Computed values

## C13H17N3O in Cc
r²SCAN+rVV10 results
elastic modulus c46: -0.7 GPa

## Zr8N7 in C2/m
r²SCAN results
elastic modulus c44: 151 GPa
elastic modulus c55: 146 GPa
elastic modulus c66: 135 GPa
elastic modulus c15: -19.0 GPa
elastic modulus c25: 22.5 GPa
elastic modulus c35: 0.5 GPa

## Sr3Al2Ge4 in C2/m
r²SCAN results
elastic modulus c11: 81.2 GPa
elastic modulus c12: 33.5 GPa
elastic modulus c13: 13.9 GPa
elastic modulus c22: 96.1 GPa
elastic modulus c23: 34.4 GPa
elastic modulus c33: 93.2 GPa

## Ba2GdInSe5 in Cmc2_1
r²SCAN+rVV10 results
elastic modulus c44: 19.9 GPa
elastic modulus c55: 33.9 GPa
elastic modulus c66: 25.3 GPa

## ZrAgIn in P-6m2
r²SCAN results
elastic modulus c11: 193 GPa
elastic modulus c12: 82.2 GPa
elastic modulus c13: 58.4 GPa
elastic modulus c33: 149 GPa
elastic modulus c44: 52.5 GPa

## MnCrTeO6 in C2/c
r²SCAN+U results
elastic modulus c44: 59.2 GPa
elastic modulus c55: 56.3 GPa
elastic modulus c66: 86.9 GPa
elastic modulus c15: -3.9 GPa
elastic modulus c25: 10.7 GPa
elastic modulus c35: 6.2 GPa

## InMoF6 in R-3
r²SCAN+U results
elastic modulus c15: 2.3 GPa

## BaRh2Si2 in P2_1/c
r²SCAN results
elastic modulus c44: 48.3 GPa
elastic modulus c55: 58.0 GPa
elastic modulus c66: 58.0 GPa
elastic modulus c15: 5.9 GPa
elastic modulus c25: -6.9 GPa
elastic modulus c35: 3.3 GPa

## LiLaO2 in P21/c
r²SCAN results
elastic modulus c46: 4.1 GPa

## BiP4O12 in C2/c
r²SCAN results
elastic modulus c46: -3.2 GPa

## Ti8Rh3Pd in P4/mmm
r²SCAN results
elastic modulus c11: 286 GPa
elastic modulus c12: 106 GPa
elastic modulus c13: 127 GPa
elastic modulus c33: 218 GPa
elastic modulus c44: 97.0 GPa
elastic modulus c66: 78.1 GPa

## Ti2AuB2 in Cmmm
r²SCAN results
elastic modulus c44: 158 GPa
elastic modulus c55: 189 GPa
elastic modulus c66: 151 GPa